| formula | symmetry | system | functional | remark | result |
|---|---|---|---|---|---|
| strontium niobium oxide (Sr3Nb4O12) | Im-3 | neutral Nb vacancy, 38-atom cell | HSE06 hybrid DFT | - | mean density of states in a window of roughly ±0.4 eV centred on EF 0.178 states/eV per atom |
| A15 V3Pd | Pm-3n | Sn substituting for V, 1 in 24 | WC | - | mean density of states in a window of roughly ±0.4 eV centred on EF 1.258 states/eV per atom |
| AuAgF6 | P312 | neutral F vacancy, 24-atom cell, from the pure elements | r2SCAN meta-GGA | - | ΔEf 1.60 eV |
| indium tin oxide (In2SnO5) | Cmcm | - | r2SCAN+rVV10 | - | calculated smallest valence-to-conduction band gap at the same k-point 2.072 eV |
| ordered Sc0.1Ga0.1Al0.8N | C2/m | - | PET-OMat-S (machine-learned potential) | - | atomic volume 8.9 Å^3/atom |
| SnS2 | R-3m | Ge substituting for Sn (site 1 of 2), 1 in 12 | PET-OMAD-S (machine-learned potential) | doubtful: it includes the strain energy of another functional's geometry | substitution energy E_sub 0.67 eV |
| Yb-Hg compound YbHg | Pm-3m | neutral native Hg interstitial, 32-atom cell | r2SCAN meta-GGA | doubtful: the average over energy may be far from the value at the Fermi level itself, and can even change the other way | mean density of states in a window of roughly ±0.4 eV centred on EF 4.743 states/eV per atom |
| Mn-Fe-Co compound Mn6FeCo | P4/mmm | - | GGA-PBEsol | doubtful | mean density of states in a window of roughly ±0.4 eV centred on EF 1.203 states/eV per atom; near-EF spin polarization 9.11 %; largest local magnetic moment (spin contribution) 1.634 Bohr magnetons |
| Pt-Ni-Cu compound PtNiCu2 | P4mm | - | r2SCAN-L | - | mean density of states in a window of roughly ±0.4 eV centred on EF 0.940 states/eV per atom |
| titanium tin oxide (Ti6Sn2O) | P-3m1 | neutral native O interstitial, 27-atom cell | r2SCAN meta-GGA | - | mean density of states in a window of roughly ±0.4 eV centred on EF 0.776 states/eV per atom |
| Ba3LaAu4 | P4/mmm | neutral Au-on-La antisite, 32-atom cell, from the pure elements | vdW-DF | doubtful: it includes the strain energy of another functional's geometry | ΔEf 1.16 eV |
| ordered PbS0.2Se0.6Te0.2 (010) surface | Cm | 6.5 Å film | HISS | - | calculated band-gap energy 1.25 eV |
| Fe6Co4PdNi | P4mm | Mn substituting for Fe (site 6 of 6), 16.7% Mn | WC | - | mean density of states in a window of roughly ±0.4 eV centred on EF 0.952 states/eV per atom; near-EF spin polarization -41.81 %; total spin moment per cell 24.6 Bohr magnetons; largest local magnetic moment (spin contribution) 2.950 Bohr magnetons |
| Au3Cu2 | I4/mmm | - | BEEF-vdW | - | mean density of states in a window of roughly ±0.2 eV centred on EF 0.294 states/eV per atom |
| Ba-Sr-Au compound Ba4SrAu | P2_1/m | substitutional Ga on the Au site, 1 in 4 | DFT-LDA | doubtful: it includes the strain energy of another functional's geometry | substitution energy E_sub 0.45 eV |
| SnSb2Te4 | R-3m | - | LDA+U | - | calculated widest DOS gap near the Fermi level EF 0.211 eV; calculated HOMO-LUMO energy gap ΔEHL 0.211 eV |
| Co6PdPtNi | Cm | - | PBEsol+DMFT | - | largest screened d-shell local moment in the paramagnetic phase 1.028 Bohr magnetons; largest instantaneous d-shell magnetic moment 1.699 Bohr magnetons; QP mass enhancement 2.510 |
| niobium nickel arsenide (NbNiAs) | Pnma | (100)-oriented surface, 9.4 Å film | TM | - | WF 4.88 eV |
| Sr2CuO2Cl | R-3m | substitutional F on the O site, 1 in 8 | HSE06 hybrid DFT | doubtful | calculated widest DOS gap near the Fermi level EF 1.610 eV |
| Nb-Ru compound Nb5Ru | P4/mmm | (110)-oriented surface, 6.8 Å film | HSE06 hybrid DFT | - | calculated band-gap energy 0.00 eV |
| YSc3Al2N6 | C2/m | neutral Sc vacancy (site 1 of 2), 36-atom cell, from the pure elements | r2SCAN+rVV10 | - | ΔEf 10.44 eV |
| Al5NAs3Sb | Cm | - | HSE06 hybrid DFT | - | calculated band-gap energy 0.00 eV |
| potassium sodium scandium fluoride (K2NaScF6) | I4/m | - | HSE06 hybrid DFT | - | unit-cell edge length a 5.983 angstrom; c-axis lattice parameter 8.596 angstrom; mass per unit volume 2.807 g cm⁻³; mean nearest-neighbour distance 2.191 angstrom; shortest interatomic distance 2.013 angstrom |
| molybdenum monoboride (MoB) | - | slab cut parallel to the (100) plane, about 8 Å thick, with W for the outermost Mo | r2SCAN meta-GGA | - | WF 4.75 eV |